Computed values

We ran DFT (LDA) on MoSeTe (space group P63mc) and found that its electron band mass is 0.53 m_0.
We ran DFT-PBE on Sb_Sn (site 3 of 3) in HfSn3S8 (space group Cm) (1 of 6 replaced) (remark: doubtful: the moment doesn't fit the electron count, so bands are partly filled on this k-mesh) and found that its computed energy separation between the highest filled and lowest empty states is 0.000 eV.
When a (100)-oriented surface of Ni2GeSi (space group Pmn21) (8.5 Å thin film) is calculated with DFT-PBEsol, the electronic DOS in a window of about ±0.2 eV centered on the Fermi energy is 0.467 states/eV per atom.
When a sheet of Ga2SeS (space group P3m1) (1 layer) is calculated with HSE06@PBE, the computed band gap E_g is 3.15 eV.